r2SCAN run on IrHfPtO6 (space group Pca21) finished: average volume per atom = 11.2 Å³ per atom
r2SCAN+U run on MnP2O7 (space group Pa-3) finished: average volume per atom = 12.2 Å³ per atom
r2SCAN run on RhN3O6 (space group R3) finished: average volume per atom = 11.6 Å³ per atom
r2SCAN+rVV10 run on NbCuCO5 (space group P21/c) finished: average volume per atom = 10.6 Å³ per atom
r2SCAN+rVV10 run on Pt2Ir3P2 (space group R-3m) finished: average volume per atom = 14.8 Å³ per atom
r2SCAN+rVV10 run on PtPbS3 (space group Pnma) finished: average volume per atom = 20.7 Å³ per atom
r2SCAN run on VZr2Si (space group P21/m) finished: average volume per atom = 18.7 Å³ per atom
r2SCAN+rVV10 run on ZrCu2O4 (space group I41/a) finished: average volume per atom = 10.1 Å³ per atom